Ni3Au3Sn2 intermetallic [Pm]; DFT (LDA); density of states within about 0.2 eV of the Fermi level: 0.481 states/eV per atom
SnZrTe4 (tin zirconium telluride), sheet, +2% in-plane biaxial strain; DFT-PBE; density of states within about 0.2 eV of the Fermi level: 0.374 states/eV per atom; energy relative to the unstrained cell: 5.540 meV/atom; mean in-plane stress, positive in tension: 0.959 N/m